First-principles data

formula  space group  method  formation energy [eV/atom]
Mg$_{2}$MnSbO$_{6}$  P1  r²SCAN+U  -2.33
terbium cobalt phosphide TbCo5P3  Pnma  DFT-r2SCAN  -0.78
CaAl$_{2}$S$_{4}$  Cccm  DFT-r2SCAN  -1.62
YAg$_{2}$Ga$_{2}$  I4/mmm  DFT-r2SCAN  -0.40
CsPbBiI$_{6}$  P312  r²SCAN+rVV10  -0.84
Ti3Fe2Al3  P-62m  DFT-r2SCAN  -0.29
MgAl$_{2}$Te$_{4}$  I$\bar{4}$2m  r²SCAN+rVV10  -0.67
C$_{7}$H$_{3}$Br$_{2}$NO  P$\bar{1}$  r²SCAN+rVV10  -0.02